Computed values

With r2SCAN+rVV10, we obtain for the reaction [C5H7O2]* + Ru(PhEt)(Et-chd) → [C5H7O2]Ru(PhEt)* + Et-chd (Ru(PhEt)(Et-chd) = (1-ethyl-1,4-cyclohexadiene)(ethylbenzene)ruthenium) at a full inhibitor layer of acetylacetone (enol) (bound by Hacac → C5H7O2* + ½ H2; 2.5 per nm²) on bare Ru(0001) (1.57 nm² cell) (remark: not checked against measurements; from a constrained structure, not a true saddle; the constraint may raise the top; the true top may be higher) a transition-state energy (relative to the separated reactants) of 1.67 eV and an activation barrier (from the adsorbed state) of 2.71 eV.
Calculations on C on Ge's site in diamond-cubic Ge [Fd-3m] (neutral) with HSE06 yield a distance from C to Ge (the 4 nearest Ge) of 2.12 Å and a stretching force constant between C and Ge (the 4 nearest Ge) of 4.8 eV/Å².
With rev-vdW-DF2, we obtain for the reaction Mo(N(CH3)2)2(NH)* → Mo(N(CH3)2)(NH)* + N(CH3)2* on Mo/N-terminated β-Mo2N(001) (remark: this method puts whole depositions too far uphill) a reaction energy (each species adsorbed separately) of 0.02 eV.
Calculations on AlMe3 adsorbed on AlN(0001), with three F for every four top Al atoms (coverage 1.00 per nm², intact) with ωB97M-V//r2SCAN+rVV10 (remark: not checked against measurements; the slab has an unscreened polarization field; counts from the monomer, though the vapour can be largely dimers; a bond of the surface opens) yield an adsorption energy (negative if bound) of -3.21 eV.
Calculations on tricarbonyl(trimethylenemethane)ruthenium adsorbed on a full inhibitor layer of acetylacetone (enol) (bound by Hacac + OH* → C5H7O2* + H2O; 3.6 per nm²) on a-Al₂O₃ (7.2 OH/nm²) (1.11 nm² of surface per supercell) with ωB97M-V//r2SCAN+rVV10 (remark: not checked against measurements; one patch of a glass that a learned potential made; the slab has a lower form) yield a molecular adsorption energy (negative if bound) of -0.65 eV.
With DD-PBE0 on HSE06 geometries, we obtain for arsenic at the zirconium position in monoclinic zirconium dioxide [P2₁/c, monoclinic] (charge -2, spin 1/2, about C1 symmetry, nucleus: As with 2 O at 1.84 to 1.85 Å, part of the defect and with the most spin) (remark: this charge is never the stable one) a quadrupole coupling eQVzz/h of ⁷⁵As of -246 MHz and a net spin on the atom (in its Voronoi cell) of 0.598 electrons.
Calculations on a zinc-on-indium antisite in monoclinic InGaZnO₄ (IGZO) [P2/m, monoclinic] (Ga and Zn ordered in rows, charge 0, spin 1/2, on the In site with 6 O at a mean 2.19 Å, about C2h symmetry, nucleus: O with 2 Ga at 1.90 Å and 1 Zn at 2.00 Å, 3.01 Å from the atom with the most spin, mean of 4 alike) with HSE06 yield an isotropic ¹⁷O hyperfine coupling a of -1.10 MHz, an axial ¹⁷O hyperfine coupling b (A∥ = a + 2b) of -2.35 MHz, a quadrupole coupling eQVzz/h of ¹⁷O of 5.17 MHz, a field-gradient asymmetry η of 0.38, a net spin on the atom (in its Voronoi cell) of 0.012 electrons and a net p spin on the atom (in its PAW sphere) of 0.012 electrons.
Calculations on O on C's site next to P on Si's site in 3C-SiC [F-43m] (in its lowest form at each charge) with r²SCAN (remark: the pair may not be bound; not checked against measurements) yield a relaxation volume (charge +2, Fermi level at the valence band top) of -0.2 Å³, a relaxation volume (charge +2, Fermi level at the conduction band bottom) of -1.1 Å³, a slope of the formation energy with tensile biaxial strain in the (001) plane (charge +2, Fermi level at the valence band top) of 4 meV/%, a slope of the formation energy with tensile strain under uniaxial stress along [110] (charge +2, Fermi level at the valence band top, minimum over orientations) of -63 meV/% and a slope of the formation energy with tensile strain under uniaxial stress along [110] (charge +2, Fermi level at the valence band top, maximum over orientations) of 68 meV/%.
Calculations on the reaction Ir(C2H4)* → Ir* + C2H4* on Ir(111) precovered with 3.9 CO per nm² (slab area 1.03 × 10⁻¹⁴ cm² per cell) with optB88-vdW//rev-vdW-DF2 (remark: the same calculation in rev-vdW-DF2 missed its lab check on clean surfaces' barriers; the clean surface was searched harder than the layer; DFT didn't follow the whole path) yield an energy of the transition state less that on the clean surface, both relative to the gas of 0.43 eV.
Calculations on polar orthorhombic (Pca21) ZrO₂ with Sn on 3.12% of the cation sites (σ = 0, Zr₃₁SnO₆₄ SQS (one configuration), monodomain, direction 1 = longest axis, direction 3 = +P defined from the fluorite structure) with LDA (remark: not checked against measurements) yield a piezoelectric constant e33 of -1.86 C/m², a piezoelectric constant e31 of -1.40 C/m², a piezoelectric constant e32 of -1.76 C/m², a piezoelectric constant e15 of -0.21 C/m² and a piezoelectric constant e24 of 0.73 C/m².
Calculations on the gas-phase dissociation GeH2(PMe3) → GeH2 + PMe3 with CCSD(T)//ωB97X-D3(BJ) (remark: not checked against measurements) yield a bond dissociation energy at 0 K of 1.43 eV.
With rev-vdW-DF2 with HSE06 band edges, we obtain for P on Ga's site in wurtzite GaN [P63mc] (with the pure elements as reservoirs) (remark: not checked against measurements) a formation energy with Fermi level in mid gap of 0.27 eV and a most stable charge with Fermi level in mid gap of 2 e.